Computed values

NiCoGeSi (No. 6) by MACE-MPA-0 (machine-learned potential) → B0 158 GPa
Co6MgGe6 (No. 191), +2.4% uniaxial strain along [11-20] by r2SCAN → N(E) within ~0.4 eV of EF 0.469 states/eV per atom, elastic strain energy 5.629 meV atom⁻¹, uniaxial stress σ (positive in tension) 5.953 GPa